Simulation summary

[RS-DDH] ordered Ba0.5Ca0.5Te (space group R3m, rhombohedral): calculated min. direct gap = 2.957 eV
[r²SCAN] LiTiRhPb (space group F-43m, cubic): mean atomic volume = 16.1 Å³ per atom
[PBEsol+SOC] Ti6Mn4FeRu (space group I4/mmm, tetragonal): DOS within ~0.4 eV of EF = 0.892 states/eV per atom, highest spin magnetic moment among all atomic sites = 0.724 μB, largest magnitude of the atomic orbital moment μL = 0.012 μB
[r²SCAN] GaAl2N3 (space group I4/mmm), -0.8% biaxial strain in the (001) plane: strain perpendicular to the (001) plane = 0.712 %
[MS-PBEl] fcc Cu, +1% uniaxial deformation along [110]: DOS within ~0.2 eV of EF = 0.297 states/eV per atom, Fermi-surface average of vF = 10.97 10⁵ m/s, total energy per atom referenced to zero strain = 0.532 meV atom⁻¹, uniaxial stress σ (positive in tension) = 1.012 GPa
[PET-OMat-S (machine-learned potential)] CsTlIn2Cl4 (space group P2/m, monoclinic): heat of formation = -1.29 eV per atom
[r2SCAN-L] Cu2ZnSnSeTe3 (space group Cm, monoclinic), biaxially strained by +1% in the (001) plane: DOS within ~0.2 eV of EF = 0.069 states/eV per atom
[evGW0@r2SCAN] CaMg2S3 (space group Immm): calculated VBM–CBM gap = 4.99 eV